| compound | space group | case | theory | remark | result |
|---|---|---|---|---|---|
| SrCuZnGe2 | P4/nmm, No. 129 | - | MACE-MPA-0 (machine-learned potential) | without LO-TO splitting | highest zone-center phonon frequency 180 cm-1 |
| SbSeCl | - | I atom occupying a Cl lattice site (I(Cl)) in a sheet, 1 in every 12 substituted | rVV10 | doubtful: it includes the strain energy of another functional's geometry | substitution energy 0.48 eV |
| Mg2TeO5 | C2/c, No. 15 | In atom occupying a Mg lattice site (In(Mg)), x_In = 8.33% | r2SCAN meta-GGA | - | lattice constant a 10.45 Å; lattice constant b 5.197 Å; lattice constant c 7.235 Å; mean distance from the doped site to its 6 nearest neighbours 2.181 Å; change in volume per atom 2.431 % |
| CaZn2Al2 | I4/mmm | - | DFT-LDA | - | density of states within about 0.2 eV of the Fermi level 0.353 states/eV per atom |